First-principles data

## Co4HfZrSi4 in C2/m, #12, biaxial ε∥ = -2.4%, (001) plane
r²SCAN results
density of states N(E) averaged over approximately EF ± 0.2 eV: 0.485 states/eV per atom

## cubic double perovskite Ba2CaOsO6, biaxial ε∥ = +0.5%, (111) plane
WC results
remark: not the ground state
density of states N(E) averaged over approximately EF ± 0.2 eV: 0.539 states/eV per atom
spin polarisation in the vicinity of the Fermi level: 55.92 %
largest on-site spin moment: 0.900 Bohr magnetons